Compound; Case; Functional; Remark; Result
transition state of the gas-phase abstraction Ti(CH3)2Cp2 + NH2 → Ti(CH2)(CH3)Cp2 + NH3; doublet reaction channel; ωB97X-D3(BJ); -; "magnitude of the imaginary frequency 1693 cm-1; C-N distance (additional bond between the two reactants) 2.59 Å; C-N Mayer bond order (additional bond between the two reactants) 0.12; total Hirshfeld charge on the first reactant's atoms 0.07 e; net spin population on the first reactant's atoms 0.46"
transition state of the gas-phase abstraction CuI + SiCl3 → Cu + SiCl3I; doublet reaction channel; ωB97X-D3(BJ); -; "magnitude of the imaginary frequency 89 cm-1; Cu-Si distance (additional bond between the two reactants) 2.53 Å; Cu-Si Mayer bond order (additional bond between the two reactants) 0.37; total Hirshfeld charge on the first reactant's atoms 0.07 e; net spin population on the first reactant's atoms 0.80"
transition state of the gas-phase protolysis Ir(acac)(CO)2 + HBr → IrBr(CO)2 + Hacac; "singlet path; Hacac: acetylacetone (enol), acac: acetylacetonate"; ωB97X-D3(BJ); -; "magnitude of the imaginary frequency 135 cm-1; total Hirshfeld charge on the first reactant's atoms 0.26 e"
saddle point for the gas-phase SiH₂Br₂ + H₂ → SiH₃Br + HBr protonolysis reaction; on the singlet surface; ωB97X-D3(BJ); -; "magnitude of the imaginary frequency 700 cm-1; Si-H distance (additional bond between the two reactants) 1.77 Å; Si-H Mayer bond order (additional bond between the two reactants) 0.24; total Hirshfeld charge on the first reactant's atoms -0.13 e"
the transition state of the gas-phase protolysis WH(NH2)Cp2 + NH3 → W(NH2)2Cp2 + H2; singlet path; ωB97X-D3(BJ); -; "magnitude of the imaginary frequency 1251 cm-1; W-H distance (additional bond between the two reactants) 1.91 Å; W-H Mayer bond order (additional bond between the two reactants) 0.24; total Hirshfeld charge on the first reactant's atoms -0.03 e"
transition state of the gas-phase protolysis WH2Cp2 + CH3CH(CH3)OH → WH(CH3CH(CH3)O)Cp2 + H2; on the singlet surface; ωB97X-D3(BJ); -; "magnitude of the imaginary frequency 1338 cm-1; W-H distance (additional bond between the two reactants) 2.41 Å; W-H Mayer bond order (additional bond between the two reactants) 0.13; total Hirshfeld charge on the first reactant's atoms 0.27 e"
gas-phase Al(N(CH₃)₂)3/Si₂H₆ silylation transition state leading to Al(N(CH₃)₂)2(SiH₃) + SiH₃N(CH₃)₂; on the singlet surface; ωB97X-D3(BJ); -; "magnitude of the imaginary frequency 154 cm-1; Al-Si distance (additional bond between the two reactants) 2.74 Å; Al-Si Mayer bond order (additional bond between the two reactants) 0.23; total Hirshfeld charge on the first reactant's atoms 0.09 e"
second transition state in the aqueous cleavage of the In-O bond of In(OH)2(H2O)-OZn(OH)(H2O)2 (a cluster model of an oxide of In, Ga, Zn or Sn, such as IGZO or ITO) by oxalic acid; "3 further explicit waters, etchant at 1 mol/L, a path on which the metal first binds the new group; at this point: In-O forms"; B3LYP-D4/C-PCM; -; "magnitude of the imaginary frequency 80 cm-1; angle between the forming bond and the bond to the leaving group 78 degrees"
transition state of the gas-phase abstraction Co(tmeda)Cl2 + OH → Co(CH3N(CH2)CH2CH2N(CH3)CH3)Cl2 + H2O; "triplet path; tmeda: tetramethylethylenediamine"; ωB97X-D3(BJ); spin-contaminated; "magnitude of the imaginary frequency 795 cm-1; Co-O distance (additional bond between the two reactants) 1.88 Å; Co-O Mayer bond order (additional bond between the two reactants) 0.65; total Hirshfeld charge on the first reactant's atoms 0.12 e; net spin population on the first reactant's atoms 2.20"
transition state of the gas-phase silylation Rh(MeCp)(chd) + SiH4 → Rh(SiH3)(chd) + MeCpH; "singlet path; MeCpH: 1-methylcyclopentadiene, chd: 1,3-cyclohexadiene"; ωB97X-D3(BJ); -; "magnitude of the imaginary frequency 871 cm-1; Rh-H distance (additional bond between the two reactants) 1.64 Å; Rh-H Mayer bond order (additional bond between the two reactants) 0.48; total Hirshfeld charge on the first reactant's atoms 0.14 e"
transition state of the gas-phase protolysis Ru(dmpd)2 + HI → Ru(dmpd)I + Hdmpd; "singlet path, step 1 of 2; Hdmpd: 2,4-dimethyl-1,3-pentadiene, dmpd: 2,4-dimethylpentadienyl"; ωB97X-D3(BJ); -; "magnitude of the imaginary frequency 493 cm-1; Ru-H distance (additional bond between the two reactants) 1.72 Å; Ru-H Mayer bond order (additional bond between the two reactants) 0.43; total Hirshfeld charge on the first reactant's atoms 0.48 e"
gas-phase TS of MoO₂Br₂ + Si(NH₂)(OSiH₃)₃ → MoO(OSi(OSiH₃)₃)(NH₂)Br₂; "singlet path; second reactant: a molecular model of an amino group on oxide; surface modeled: silicon oxynitride"; ωB97X-D3(BJ); another of the model's groups binds in the highest saddle, which may lie too low; "magnitude of the imaginary frequency 44 cm-1; Mo-O distance (additional bond between the two reactants) 2.52 Å; Mo-O Mayer bond order (additional bond between the two reactants) 0.18; total Hirshfeld charge on the first reactant's atoms 0.01 e"
the transition state of the gas-phase silylation MoBr4 + Si2Cl6 → Mo(SiCl3)Br3 + SiBrCl3; triplet path; ωB97X-D3(BJ); -; "magnitude of the imaginary frequency 41 cm-1; Mo-Cl distance (additional bond between the two reactants) 2.56 Å; Mo-Cl Mayer bond order (additional bond between the two reactants) 0.49; Mo-Si distance (additional bond between the two reactants) 2.75 Å; Mo-Si Mayer bond order (additional bond between the two reactants) 0.50; total Hirshfeld charge on the first reactant's atoms -0.07 e"
transition state of the gas-phase reaction Ru(C2H5)Cp(CO)2 + SiH3OH → Ru(OSiH3)Cp(CO)2 + C2H6; "singlet path, step 1 of 2; second reactant: a molecular model of a lone silanol, in its smallest model; surface modeled: silica"; ωB97X-D3(BJ); -; "magnitude of the imaginary frequency 495 cm-1; Ru-H distance (additional bond between the two reactants) 1.93 Å; Ru-H Mayer bond order (additional bond between the two reactants) 0.17; total Hirshfeld charge on the first reactant's atoms 0.53 e"
the transition state of the gas-phase ligand exchange TaCp(CO)4 + AlH3 → TaH(CO)4 + AlH2Cp; singlet path, step 1 of 2; ωB97X-D3(BJ); -; "magnitude of the imaginary frequency 128 cm-1; Ta-Al distance (additional bond between the two reactants) 2.99 Å; Ta-Al Mayer bond order (additional bond between the two reactants) 0.17; total Hirshfeld charge on the first reactant's atoms 0.14 e"
transition state of the gas-phase abstraction Sc(Me-amd)Cp2 + CH3 → Sc(CH3NC(CH3)NCH2)Cp2 + CH4; "doublet path; Me-amd: N,N'-dimethylacetamidinate"; ωB97X-D3(BJ); -; "magnitude of the imaginary frequency 1452 cm-1; total Hirshfeld charge on the first reactant's atoms 0.04 e; net spin population on the first reactant's atoms 0.43"
TS(IrCl(CO)₃ + SiH₂Cl₂ → Ir(SiHCl₂)(CO)₃ + HCl, gas-phase silylation); singlet pathway, elementary step 1 of 2; ωB97X-D3(BJ); -; "magnitude of the imaginary frequency 71 cm-1; Ir-H distance (additional bond between the two reactants) 1.89 Å; Ir-H Mayer bond order (additional bond between the two reactants) 0.14; total Hirshfeld charge on the first reactant's atoms 0.00 e"
saddle point for the gas-phase BCl₃ + CH₃CH₂OH → BCl₂OCH₂CH₃ + HCl protonolysis reaction; on the singlet surface; ωB97X-D3(BJ); -; "magnitude of the imaginary frequency 1044 cm-1; total Hirshfeld charge on the first reactant's atoms -0.21 e"
the transition state of the gas-phase abstraction SiCl(CH3)3 + GeH3 → Si(CH3)3 + GeH3Cl; doublet path; ωB97X-D3(BJ); -; "magnitude of the imaginary frequency 91 cm-1; Si-Ge distance (additional bond between the two reactants) 2.59 Å; Si-Ge Mayer bond order (additional bond between the two reactants) 0.58; total Hirshfeld charge on the first reactant's atoms -0.06 e; net spin population on the first reactant's atoms 0.64"
first transition state in the aqueous cleavage of the Hf-O bond of Hf(OH)3-OSi(OH)3 (a cluster model of a silicate of Hf) by HCl; "3 further explicit waters, etchant at 1 mol/L, its parts already together, a path on which the metal first binds the new group; at this point: Hf-Cl forms"; B3LYP-D4/C-PCM; -; magnitude of the imaginary frequency 95 cm-1
the transition state of the gas-phase protolysis Sn(CH3)4 + CH3CH2OH → Sn(CH3CH2O)(CH3)3 + CH4; singlet path; ωB97X-D3(BJ); -; "magnitude of the imaginary frequency 1220 cm-1; total Hirshfeld charge on the first reactant's atoms 0.04 e"
the transition state of the gas-phase protolysis W(OH)2Br3 + H2O → W(OH)3Br2 + HBr; doublet path; ωB97X-D3(BJ); -; "magnitude of the imaginary frequency 649 cm-1; total Hirshfeld charge on the first reactant's atoms -0.03 e; net spin population on the first reactant's atoms 0.96"
the second transition state in the aqueous cleavage of the In-P bond of In(OH)2(H2O)-PH2 (a cluster model of InP) by water; "2 further explicit waters, in pure water, hydrolysis; at this point: In-P breaks"; B3LYP-D4/C-PCM; -; magnitude of the imaginary frequency 50 cm-1
gas-phase ligand-exchange TS for Co(CH₂CHCH₂)(CO)₃ + SiCl₄ → CoCl(CO)₃ + SiCl₃CH₂CHCH₂; S = 1 pathway, step 2 of 2; ωB97X-D3(BJ); -; "magnitude of the imaginary frequency 56 cm-1; Co-Cl distance (additional bond between the two reactants) 2.79 Å; Co-Cl Mayer bond order (additional bond between the two reactants) 0.25; total Hirshfeld charge on the first reactant's atoms 0.30 e; net spin population on the first reactant's atoms 1.90"